{"formula": "V_O with 2 added H near the m-HfO₂(001)/a-SiO₂ interface", "case": "d = 0.2 Å from interface 1 into m-HfO₂", "xc": "TASK", "remark": "one site in one model; the same calculation in HSE06 missed its lab check", "CTL (0/-2) relative to the m-HfO₂ VBM [eV]": 4.71}